Chromium incorporated on the hafnium sublattice in ordered Hf₀.₅Zr₀.₅O₂ (#7) (polar orthorhombic phase, Hf and Zr in alternate (001) planes, charge +1, spin 1/2, about C1 symmetry, nucleus: Cr with 6 O at 1.61 to 2.13 Å, part of the defect and with the most spin) was studied in HSE (remark: transition-metal guests' couplings missed their lab check; may be spin-contaminated; the orbital term is left out, and may be large), where its A_iso(⁵³Cr) equals 27.6 MHz and its anisotropic hyperfine constant b of ⁵³Cr (A∥ = a + 2b) equals 27.2 MHz.
Within HSE, Cr on Sn's site in rutile SnO2 (P42/mnm) (charge +2, spin 1, about C2v symmetry, nucleus: Cr with 6 O at 1.67 to 2.26 Å, part of the defect and with the most spin) (remark: transition-metal guests' couplings missed their lab check; the orbital term is left out, and may be large) is found to have an A_iso(⁵³Cr) of 13.9 MHz and an anisotropic hyperfine constant b of ⁵³Cr (A∥ = a + 2b) of 13.5 MHz.
Within DD-PBE0 on HSE06 geometries, Cr on Ga's site in zinc-blende GaAs (F-43m) (charge 0, spin 3/2, about C3v symmetry, nucleus: Cr with 4 As at 2.46 to 2.47 Å, part of the defect and with the most spin) (remark: transition-metal guests' couplings missed their lab check; the orbital term is left out, and may be large) is found to have an A_iso(⁵³Cr) of 11.9 MHz and an anisotropic hyperfine constant b of ⁵³Cr (A∥ = a + 2b) of -3.81 MHz.
Chromium incorporated on the aluminum sublattice in α-aluminum(III) oxide (#167) (charge +2, spin 1/2, about C1 symmetry, nucleus: Cr with 6 O at 1.68 to 1.98 Å, part of the defect and with the most spin) was studied in DD-PBE0 on HSE06 geometries (remark: transition-metal guests' couplings missed their lab check; the orbital term is left out, and may be large), where its A_iso(⁵³Cr) equals 28.8 MHz and its anisotropic hyperfine constant b of ⁵³Cr (A∥ = a + 2b) equals 26.6 MHz.